Q: What does GGA-PBE give for the (0 0 1) facet of rock-salt TiC in Fm$\bar{3}$m, cubic (13.0 Å film)?
A: The mean distance to the nearest neighbour is 2.126 Å, the distance between the film's outermost nuclei is 10.91 Å and the shortest distance between two atoms is 2.077 Å.

Task: estimate the GGA-PBEsol result for the (0 0 1) facet of Mg$_2$ZnO$_3$ in C2/m, monoclinic (17.0 Å film).
Answer: mean distance to the nearest neighbour 2.060 Å, distance between the film's outermost nuclei 16.03 Å and shortest distance between two atoms 1.957 Å

Q: What does GGA-PBEsol give for the (001) surface of Pd3Ni in C2/c (6.6 Å film)?
A: The mean distance to the nearest neighbour is 2.583 Å, the distance between the film's outermost nuclei is 4.531 Å and the shortest distance between two atoms is 2.520 Å.

Q: What does GGA-PBE give for the (100) surface of γ-TiCu in P4/nmm (6.3 Å film)?
A: The mean distance to the nearest neighbour is 2.562 Å, the distance between the film's outermost nuclei is 4.633 Å and the shortest distance between two atoms is 2.537 Å.

Q: What does GGA-PBE give for the (1 0 0) facet of body-centered tetragonal ZnO (5.6 Å film)?
A: The mean distance to the nearest neighbour is 1.891 Å, the distance between the film's outermost nuclei is 3.140 Å and the shortest distance between two atoms is 1.876 Å.

Task: estimate the r²SCAN result for the (1 1 0) facet of WNi in P4/mmm, tetragonal (9.3 Å film).
Answer: mean distance to the nearest neighbour 2.553 Å, distance between the film's outermost nuclei 7.366 Å and shortest distance between two atoms 2.500 Å

Q: What does GGA-PBE give for the (1 0 0) facet of Na$_3$AsSe$_4$ in P$\bar{4}$2$_1$c, tetragonal (14.8 Å film)?
A: The mean distance to the nearest neighbour is 2.598 Å, the distance between the film's outermost nuclei is 14.17 Å and the shortest distance between two atoms is 2.335 Å.

Q: What does GGA-PBEsol give for the (110) surface of cubic BAs in F-43m (11.8 Å film)?
A: The mean distance to the nearest neighbour is 2.041 Å, the distance between the film's outermost nuclei is 10.48 Å and the shortest distance between two atoms is 2.000 Å.

Task: estimate the GGA-PBEsol result for the (1 0 0) facet of Ni$_3$Fe in I4/mmm, tetragonal (7.0 Å film).
Answer: mean distance to the nearest neighbour 2.411 Å, distance between the film's outermost nuclei 5.157 Å and shortest distance between two atoms 2.403 Å

Task: estimate the GGA-PBEsol result for the (010) surface of Nb2CN in Pmmn (6.6 Å film).
Answer: mean distance to the nearest neighbour 2.131 Å, distance between the film's outermost nuclei 4.612 Å and shortest distance between two atoms 2.025 Å

Task: estimate the GGA-PBEsol result for the (1 1 0) facet of L10 IrV in P4/mmm, tetragonal (9.6 Å film).
Answer: mean distance to the nearest neighbour 2.590 Å, distance between the film's outermost nuclei 7.574 Å and shortest distance between two atoms 2.554 Å

Task: estimate the GGA-PBE result for the (10$\bar{1}$0) facet of RhCo$_2$ in P$\bar{3}$m1, trigonal (11.3 Å film).
Answer: mean distance to the nearest neighbour 2.457 Å, distance between the film's outermost nuclei 9.962 Å and shortest distance between two atoms 2.358 Å